1. LiLa2Ge4Si2 (Cmmm): r²SCAN interband contribution to ε2 at 0.5 eV 83, interband contribution to ε2 at 0.75 eV 52, interband contribution to ε2 at 1 eV 38, interband contribution to ε2 at 1.25 eV 29, interband contribution to ε2 at 1.5 eV 22, interband contribution to ε2 at 2 eV 16
2. La2Rh3Ge (R-3m): r²SCAN interband contribution to ε2 at 3 eV 16, interband contribution to ε2 at 5 eV 11
3. BaMg₁₁ (I4₁/amd, No. 141): r²SCAN interband contribution to ε2 at 0.5 eV 127, interband contribution to ε2 at 0.75 eV 109, interband contribution to ε2 at 1 eV 79, interband contribution to ε2 at 1.25 eV 57, interband contribution to ε2 at 1.5 eV 33, interband contribution to ε2 at 2 eV 15
4. Pt₅Be₄Zn (P4/mmm, No. 123): r²SCAN interband contribution to ε2 at 3 eV 11, interband contribution to ε2 at 5 eV 6.8
5. Ba₄Pt₂Au₅ (P2/m, No. 10): r²SCAN interband contribution to ε2 at 0.5 eV 30, interband contribution to ε2 at 0.75 eV 15, interband contribution to ε2 at 1 eV 15, interband contribution to ε2 at 1.25 eV 17, interband contribution to ε2 at 1.5 eV 17, interband contribution to ε2 at 2 eV 10
6. Mn₃FeN₄ (I4̄2m, No. 121): r²SCAN interband contribution to ε2 at 0.5 eV 42, interband contribution to ε2 at 0.75 eV 34, interband contribution to ε2 at 1 eV 32, interband contribution to ε2 at 1.25 eV 24, interband contribution to ε2 at 1.5 eV 15, interband contribution to ε2 at 2 eV 13
7. ZnInGa (C2/m, No. 12): r²SCAN interband contribution to ε2 at 3 eV 8.9, interband contribution to ε2 at 5 eV 1.6
8. YbTa₂B₆ (P6/mmm, No. 191): r²SCAN interband contribution to ε2 at 0.5 eV 82, interband contribution to ε2 at 0.75 eV 56, interband contribution to ε2 at 1 eV 47, interband contribution to ε2 at 1.25 eV 35, interband contribution to ε2 at 1.5 eV 24, interband contribution to ε2 at 2 eV 19